When orthorhombic Ac$_2$UO$_6$ (actinium uranium oxide) [Immm, orthorhombic] is calculated with DFT (r2SCAN), the heat of formation is -3.62 eV/atom. When monoclinic LaBiS$_3$ (lanthanum bismuth sulfide) [P2$_1$/m, monoclinic] is calculated with r²SCAN+rVV10, the electron effective mass along b is 0.61 m₀, the electron eff. mass (27° off the (100) normal) is 1.5 m₀ and the effective mass m$_n$* for electrons 3° away from [10$\bar{1}$] is 2.8 m₀. When rhombohedral Mo$_2$Ba$_3$O$_6$N$_2$ [R$\bar{3}$m, rhombohedral] is calculated with DFT (r2SCAN), the energy above the convex hull is 9 meV per atom, the energy of cohesion is 5.74 eV/atom and the ρ is 5.45 g/cm3. We ran r²SCAN+rVV10 on CdBiSb [C2/m] and found that its bare Drude plasma energy is 6.80 eV, its minimum unscreened ħω_p over polarizations is 6.40 eV, its lowest volume plasmon energy E$_p$ is 12.65 eV, its −Re(ε)/Im(ε) at a wavelength of 633 nm is 1.5, its fraction of incident sunlight absorbed by an opaque specimen is 17 % and its light transmittance τ$_v$ of a 10 nm layer is 20 %. When hexagonal CaAl$_3$ intermetallic [P6$_3$/mmc, hexagonal] is calculated with DFT (r2SCAN), the cell volume per atom is 20.3 Å3/atom. When Sc2Ni2Sn3 [Cmcm] is calculated with DFT (r2SCAN), the lightness (L*) is 75, the a* coordinate in CIELAB color space is 2, the CIELAB yellow-blue coordinate b* is -1 and the C* is 2. We ran r²SCAN+U on monoclinic CoCu$_3$Cl$_2$F$_6$ [C2/m, monoclinic] and found that its abs(C$_Q$) for Cl is 26.5 MHz and its frequency of the uppermost Cl NQR line is 13.5 MHz. When orthorhombic Ca$_3$Pd$_2$Ag intermetallic [Cmmm, orthorhombic] is calculated with DFT (r2SCAN), the average Bader volume of Ca is 14.0 Å3, the average Bader volume of Pd is 31.5 Å3 and the average Bader volume of Ag is 30.7 Å3. We ran DFT (r2SCAN) on tetragonal VFe$_4$ intermetallic [I4/m, tetragonal] and found that its incompressibility is 166 GPa. We ran DFT (r2SCAN) on Tl2AgPdF6 [I4/m] and found that its m(Ag) is -0.12 μB and its m(Pd) is 0.81 μB. We ran DFT (r2SCAN) on Ca2PdPt3Sb4 [P-4m2] and found that its number of electrons in occupied 4d states per Pd atom is 9.4, its Pd 4d-band center vs. E$_F$ (occupied states) is -3.19 eV, its number of electrons in occupied 5d states per Pt atom is 9.2, its Pt 5d-band center vs. E$_F$ (occupied states) is -3.70 eV, its number of electrons in occupied 5s states per Sb atom is 1.7 and its Sb 5s-band center vs. E$_F$ (occupied states) is -9.90 eV. We ran DFT (r2SCAN) on Y2PdGe2 [C2/m] and found that its total magnetic moment per atom is 0.11 μB per atom. We ran DFT (r2SCAN) on K2NaNpF6 [P21/c] and found that its closest Na–F contact distance is 2.30 angstrom, its closest Np–F contact distance is 2.30 angstrom and its closest K–F contact distance is 2.63 angstrom. We ran r²SCAN+rVV10 on KTl3Pu2Se6 [C2/m] and found that its m* of holes at 6° from the c-axis is 2.0 m₀, its hole effective mass along b is 2.5 m₀ and its effective hole mass along a direction tilted 6° from the normal to the b–c plane is 20 m₀. When monoclinic Ca$_2$MgMnSe$_4$ (calcium magnesium manganese selenide) [P2/m, monoclinic] is calculated with DFT (r2SCAN), the hole effective mass along b is 0.56 m₀, the effective mass of holes at an angle of 10° to [101] is 2.9 m₀ and the effective mass of holes at an angle of 10° to [10$\bar{1}$] is 7.4 m₀. When BaRuO5 [R-3c] is calculated with DFT (r2SCAN), the cell volume per atom is 16.6 Å3/atom.